1. Ga vacancy with added H near the interface of amorphous SiO2 on amorphous InGaZnO4, 2.6 Å from interface 1 on the amorphous InGaZnO4 side: HSE (remark: one site in one model; the defect moves or rebonds away from this site; includes a wider rearrangement of the stack; an unsure charge correction; not checked against measurements) binding energy (positive if bound) relative to interstitial H 6.0 Å into the amorphous InGaZnO4 (Fermi level at the VBM of amorphous InGaZnO4) -0.06 eV